DFT results

## dissociation of adsorbed SiH₂I₂ into adsorbed SiHI₂ and H on Ni/Si-terminated NiSi(111) with 7.8 preadsorbed Ni atoms per nm², supercell area of 1.16 nm²
harmonic transition-state theory on RPBE//rev-vdW-DF2 results
remark: the surface itself rearranges; an adsorbate has partly split; an adsorbed state may be short-lived; it may split as it lands; the path may rise further; only an estimate, as no saddle converged; further bonds break past the saddle
log10 kf(200 °C) in s⁻¹: 9.5
log10 kf(300 °C) in s⁻¹: 10.1
log10 kf(400 °C) in s⁻¹: 10.6

## elementary step Al(CH₃)₂Cl* → Al(CH₃)₂* + Cl* on the Al-terminated (100) surface of RuAl at a preadsorbed Al coverage of 14.9 nm⁻², supercell area of 1.07 nm²
harmonic transition-state theory on optB88-vdW//rev-vdW-DF2 results
remark: the same calculation in rev-vdW-DF2 missed its lab check on clean surfaces' barriers; the layer is metastable; may be too fast, as any rise to the separated fragments isn't counted
log10 kf(200 °C) in s⁻¹: 10.8
log10 kf(300 °C) in s⁻¹: 11.3
log10 kf(400 °C) in s⁻¹: 11.6
log10 of the reactive sticking probability at 300 °C: 0.0

## bond scission of adsorbed HCOOH that gives COOH* and H* on iridium (100)
harmonic transition-state theory on r²SCAN+rVV10//rev-vdW-DF2 results
remark: the same calculation in rev-vdW-DF2 missed its lab check on barriers
log10 kf(200 °C) in s⁻¹: 9.1
log10 kf(300 °C) in s⁻¹: 9.7
log10 kf(400 °C) in s⁻¹: 10.1
log10 of the reverse rate constant in s⁻¹ at 300 °C, per site at unit coverages: -0.4
log10 of the reactive sticking probability at 300 °C: 0.0

## RuCl₂(CO)₃* dissociation into RuCl₂(CO)₂* and CO* on Ru(0001) with 3.9 preadsorbed CH₃ per nm², supercell area of 1.02 nm²
harmonic transition-state theory on rev-vdW-DF2 results
remark: this method missed its lab check on clean surfaces' barriers; it may split as it lands; may be too fast, as any rise to the separated fragments isn't counted
log10 kf(200 °C) in s⁻¹: 9.7
log10 kf(300 °C) in s⁻¹: 10.1
log10 kf(400 °C) in s⁻¹: 10.5

## reaction Rh(acac)(cod)* → Rh(cod)* + acac* on Rh(211) precovered with 7.9 NH per nm², 1.78 nm² cell, acac: acetylacetonate, cod: 1,5-cyclooctadiene
harmonic transition-state theory on rev-vdW-DF2 results
remark: this method missed its lab check on clean surfaces' barriers; may be too fast, as any rise to the separated fragments isn't counted
log10 kf(200 °C) in s⁻¹: 3.0
log10 kf(300 °C) in s⁻¹: 4.7
log10 kf(400 °C) in s⁻¹: 6.0

## Ti(N(CH₃)₂)4* → Ti(N(CH₃)₂)3* + N(CH₃)₂* on Si-terminated C54-TiSi₂(111) with 5.5 I nm⁻² preadsorbed, supercell area of 1.82 nm²
harmonic transition-state theory on r²SCAN+rVV10//rev-vdW-DF2 results
remark: the same calculation in rev-vdW-DF2 missed its lab check on clean surfaces' barriers; the barrier may be too high, as the path starts above the reactants' lowest state; the layer rearranges into a higher form than its reference, and a lower one may exist; may be too fast, as any rise to the separated fragments isn't counted
log10 kf(200 °C) in s⁻¹: 5.9
log10 kf(300 °C) in s⁻¹: 6.6
log10 kf(400 °C) in s⁻¹: 7.1

## elementary step HCHO* + * → CH₂* + O* on Ni₂Al₃(10-11) with Al termination
harmonic transition-state theory on optB88-vdW//rev-vdW-DF2 results
remark: the same calculation in rev-vdW-DF2 missed its lab check on barriers
log10 kf(200 °C) in s⁻¹: 5.8
log10 kf(300 °C) in s⁻¹: 7.2
log10 kf(400 °C) in s⁻¹: 8.2
log10 of the reverse rate constant in s⁻¹ at 300 °C, per site at unit coverages: -8.7
log10 of the reactive sticking probability at 300 °C: 0.0

## reaction SiH₃Cl* → SiH₂Cl* + H* on Si-terminated CoSi₂(111) precovered with 1.8 PF₃ per nm², supercell area of 1.12 nm²
harmonic transition-state theory on r²SCAN+rVV10//rev-vdW-DF2 results
remark: the same calculation in rev-vdW-DF2 missed its lab check on clean surfaces' barriers; the saddle is mainly another motion than the bond's breaking; DFT didn't follow the whole path
log10 kf(200 °C) in s⁻¹: 8.3
log10 kf(300 °C) in s⁻¹: 9.1
log10 kf(400 °C) in s⁻¹: 9.7
log10 of the reverse rate constant in s⁻¹ at 300 °C, per site at unit coverages: -0.4